Q: What does r2SCAN give for Pr6N3S4Br (Pnma)?
A: The electron effective mass is 2.00 m_e.